Simulation summary

1. monoclinic ScKH$_{2}$As$_{2}$O$_{8}$ (No. 15): HSE06 calculated E$_{g}$^dir 6.22 eV, calculated band gap in the presence of spin-orbit coupling 6.15 eV
2. monoclinic RhTi$_{2}$Ge$_{2}$ (No. 12): r²SCAN unscreened Drude plasma frequency ħω_p 2.88 eV, smallest eigenvalue of the unscreened plasma frequency tensor 2.73 eV, position of the lowest plasmon resonance 18.50 eV, total solar absorptance of an opaque surface 45 %, T$_{vis}$ of a 10 nm film 24 %, hyperbolic spectral bandwidth Δ(ħω) 0.00 eV
3. orthorhombic C$_{15}$H$_{11}$NS (No. 36): r2SCAN + SOC valence-band spin splitting Δ$_{v}$ 0.00 meV, CB spin splitting 0.00 meV
4. monoclinic Sn$_{2}$CdS$_{2}$Br$_{2}$ (No. 12): r2SCAN+rVV10 valence-band hole effective mass at an angle of 13° to a 1.0 m_0, effective hole mass parallel to b 1.4 m_0, m$_{h}$* (13° from c*) 2.9 m_0
5. trigonal GaPtFeO$_{6}$ (No. 163): r2SCAN+U separation of the two highest valence bands in the VBM spin channel 0.07 eV
6. triclinic C$_{20}$H$_{18}$N$_{4}$ (No. 2): HSE06 calculated E$_{g}$^dir 2.88 eV, calculated band gap in the presence of spin-orbit coupling 2.80 eV
7. MgMnPdAu (F-43m): r²SCAN (remark: metallic, and in good metals electrons carry most of the heat) B/G 3.18, speed of longitudinal sound waves 4.06 km s⁻¹, transverse sound velocity 1.91 km s⁻¹, average speed of sound 2.15 km s⁻¹, Debye characteristic temperature 253 K, κ$_{min}$ 0.69 W m-1 K-1
8. Mg3PdAg (Cmcm): r²SCAN interband imaginary permittivity ε″ at 0.5 eV 75, interband imaginary permittivity ε″ at 0.75 eV 22, interband imaginary permittivity ε″ at 1 eV 8.4, interband imaginary permittivity ε″ at 1.25 eV 4.6, interband imaginary permittivity ε″ at 1.5 eV 5.0, interband imaginary permittivity ε″ at 2 eV 10
9. tetragonal Ga$_{5}$PtCo$_{4}$ (No. 123): r²SCAN total magnetic moment per atom 0.00 μB per atom
10. Cs4CaMn3F12 (Im-3m): r2SCAN+U Neel temperature 34 K, mean-field ordering temperature 53 K, asymptotic Curie temperature -55 K, bandwidth of the spin-wave dispersion 5.5 meV, maximum magnon velocity v$_{max}$ 2.1 km s⁻¹
11. orthorhombic Na$_{2}$(NH$_{3}$)$_{3}$BC$_{3}$N$_{3}$ (No. 36): r2SCAN+rVV10 shifted to the HSE06 gap n$_{∞}$ 1.69, electronic contribution to the dielectric constant 2.85, refractive index at a wavelength of 589 nm 1.75, static electronic birefringence 0.148, birefringence at 589 nm 0.182, Abbe number 14
12. monoclinic HgCe$_{2}$Rb$_{3}$S$_{6}$ (No. 12): r2SCAN+rVV10 magnitude of m$_{s}$(Ce) with SOC 0.54 μ_B
13. orthorhombic ZnPd$_{14}$Ni (No. 38): r²SCAN ΔH$_{f}$ -0.07 eV per atom
14. monoclinic ZnPd$_{2}$Si$_{2}$ (No. 12): r²SCAN ΔH$_{f}$ -0.36 eV per atom
15. tetragonal PdRh$_{2}$Cr (No. 123): r²SCAN real part ε$_{1}$ of the complex permittivity for 633 nm light -19, imaginary part of the dielectric function at 633 nm 29
16. V2Zn3 (I4/mmm): r²SCAN total magnetic moment per atom 0.00 μB per atom
17. rhombohedral Au$_{4}$IrRh$_{3}$La$_{8}$ (No. 166): r²SCAN real part ε$_{1}$ of the complex permittivity for 633 nm light -8.5, imaginary part of the dielectric function at 633 nm 20
18. monoclinic WTlNaS$_{4}$ (No. 11): r2SCAN+rVV10 shifted to the HSE06 gap RI at 589 nm (vibration direction 7° from a) 2.62, index of refraction along b at a wavelength of 589 nm 2.73, n(589 nm) nearly ⊥ ab 2.75
19. monoclinic MnCoP$_{4}$O$_{12}$ (No. 15): r2SCAN+U shifted to the HSE06 gap n$_{∞}$ 1.62, electronic contribution to the dielectric constant 2.62, refractive index at a wavelength of 589 nm 1.63, static electronic birefringence 0.026, birefringence at 589 nm 0.027, Abbe number 74
20. orthorhombic V$_{2}$CuBaO$_{7}$ (No. 62): r2SCAN+U average Bader charge of Ba 1.66 e, average Bader charge of Cu 1.31 e, average Bader charge of V 2.27 e, average Bader charge of O -1.07 e
21. orthorhombic PdTl$_{2}$I$_{2}$Br$_{2}$ (No. 25): r2SCAN+rVV10 shifted to the HSE06 gap n$_{a}$(589 nm) 2.20, index of refraction along b at a wavelength of 589 nm 2.63, real part of the refractive index for E ∥ c at 589 nm 2.55
22. tetragonal Pt$_{2}$RhY (No. 123): r²SCAN absorption cross section per unit volume of a small sphere in water from 400 to 700 nm 14 μm²/μm³, absorption cross section per unit volume of a small sphere in water from 700 to 1350 nm 4.6 μm²/μm³
23. Sc6NbIn5 (Cmmm): r²SCAN G 36.6 GPa, tensile modulus 95.2 GPa, Poisson's ratio σ 0.30, ρ 5.90 g/cm3, bulk modulus B 79.1 GPa, Ranganathan–Ostoja-Starzewski anisotropy index 2.9
24. triclinic C$_{4}$H$_{14}$N$_{2}$O$_{10}$Te$_{2}$V$_{2}$ (No. 2): r2SCAN+U+rVV10 first-neighbor distance r(N–H) 1.03 Å, first-neighbor distance r(H–C) 1.09 Å, first-neighbor distance r(V–O) 1.63 Å, first-neighbor distance r(O–Te) 1.90 Å